First-principles data

niningerite (MgS) by r²SCAN+rVV10 → magnetization M 0.00 Bohr magnetons per atom
monoclinic ThAgYTe₄ (P2/m) by r²SCAN+D4 → density 6.38 g/cm3
trigonal ZnI₂ (P3̄m1) by r²SCAN+rVV10 → E_form -0.57 eV/atom; vs expt.: formation enthalpy = -0.719 eV/atom (CdI2 type)
Ta6PdSbSe (P4mm) by rev-vdW-DF2 → density 13.61 g/cm3, E_hull (compound itself excluded from the hull) 25 meV per atom, density of states at the Fermi energy 0.56 per eV per atom
cristobalite-type GeO₂ (P4₁2₁2), ion: H, by: interstitial, directions: 3 by a learned potential (on structures that it relaxed and DFT didn't) → 3D migration barrier of interstitial H (machine-learning potential) 0.61 eV
(013)-oriented orthorhombic Ni₂ThY₂ surface (Immm), no spin by r2SCAN → surface formation energy 1.13 J/m²
(001)-oriented tetragonal VTi₂CN₂ surface (I4/mmm) by r2SCAN → surface formation energy 1.07 J/m²
monoclinic FeNd₂NaO₆ (P2₁) by r²SCAN+U → G-modulus 31 GPa, tensile modulus 86 GPa
Ni2Mn2Th5N9 (Immm) by r²SCAN+rVV10 → maximum on-site magnetic moment 2.61 μ_B, J_s 0.00 T, unsigned degree of spin polarisation at E_F 0.00 %, FM stabilisation energy against the most favourable competing order -124 meV per magnetic atom
Ag5CuV2O8 (P1) by r2SCAN → volume 13.9 Å^3/atom
HgBeO2 (P21) by G0W0 from r²SCAN → one-shot GW band gap 2.98 eV
KCa2Ni2Os4P6 (I4/mmm) by r2SCAN → E_form -0.71 eV/atom
diopside (MgCaSi₂O₆) (C2/c), (131̄)-oriented surface by r2SCAN → surface formation energy 1.22 J/m²
CuAlSn2P4 (I-4), neutral Cu vacancy, Cu-rich by r2SCAN → energy of formation 1.60 eV
Ga3AlSb4 (P-43m) by r²SCAN+rVV10 → G-modulus 34 GPa, tensile modulus 85 GPa
(312̄)-oriented η2-AlCu surface by r2SCAN → surface formation energy 1.43 J/m²